DFT results

diamond cubic Si (Fd-3m), Mo on Si's site, charge -1, spin 1/2, about D2d symmetry, nucleus: Si with 4 Si at 2.35 to 2.36 Å, 4.51 Å from the atom with the most spin, mean of 8 alike
functional: PBEsol on HSE06 geometries
remark: the isotropic part lacks core polarization
isotropic ²⁹Si hyperfine coupling a: 1.54 MHz
axial ²⁹Si hyperfine coupling b (A∥ = a + 2b): -0.23 MHz